DFT results

| formula | space group | experiment | method | result |
|---|---|---|---|---|
| cubic Si53Se | F-43m | - | DFT (r2SCAN) | modulus of rigidity (G) 54 GPa; modulus of elasticity in tension 135 GPa |
| Ni2InGa2 | P-3m1 | - | DFT (r2SCAN) | modulus of rigidity (G) 66 GPa; modulus of elasticity in tension 170 GPa |
| rutile VO2 | P4_2/mnm | - | DFT (r2SCAN) | modulus of rigidity (G) 120 GPa; modulus of elasticity in tension 310 GPa |
| cubic Laves phase SrPd2 | - | - | DFT (r2SCAN) | modulus of rigidity (G) 35 GPa; modulus of elasticity in tension 93 GPa |
| W alloyed with 4% Os in the unstrained state | - | - | PBE in a virtual crystal | modulus of rigidity 155 GPa; tetragonal shear modulus C′ 162 GPa; Peierls stress 1.47 GPa |
| rutile-type FeO2 | - | - | DFT (r2SCAN) | modulus of rigidity (G) 70 GPa; modulus of elasticity in tension 181 GPa |
| AlSbO4 | I41md | - | r²SCAN+rVV10 | modulus of rigidity (G) 132 GPa; modulus of elasticity in tension 331 GPa |
| cubic IrGa2 | Fm-3m | - | DFT (r2SCAN) | modulus of rigidity (G) 28 GPa; modulus of elasticity in tension 80 GPa |
| hexagonal La3CuSiS7 | P6_3 | - | DFT (r2SCAN) | modulus of rigidity (G) 35 GPa; modulus of elasticity in tension 89 GPa |
| orthorhombic Cs2SbF5 | Cmcm | - | DFT (r2SCAN) | modulus of rigidity (G) 11 GPa; modulus of elasticity in tension 29 GPa |
| cubic MgF2 | Pa-3 | MgF2 (P42/mnm): shear modulus = 53.9 GPa, Young's modulus = 136 GPa (surface modulus of uncoated optical substrate) | DFT (r2SCAN) | modulus of rigidity (G) 63 GPa; modulus of elasticity in tension 160 GPa |
| Nd2MgTiO6 | P21/m | - | DFT (r2SCAN) | modulus of rigidity (G) 92 GPa; modulus of elasticity in tension 232 GPa |
| A-type La2O3 | - | - | DFT (r2SCAN) | modulus of rigidity (G) 43 GPa; modulus of elasticity in tension 115 GPa |
| monoclinic YWN3 | Cc | - | DFT (r2SCAN) | modulus of rigidity (G) 83 GPa; modulus of elasticity in tension 215 GPa |
| cubic Os2TiSi | Fm-3m | - | DFT (r2SCAN) | modulus of rigidity (G) 157 GPa; modulus of elasticity in tension 400 GPa |
| monoclinic ZnBe2O3 | Cc | - | DFT (r2SCAN) | modulus of rigidity (G) 105 GPa; modulus of elasticity in tension 266 GPa |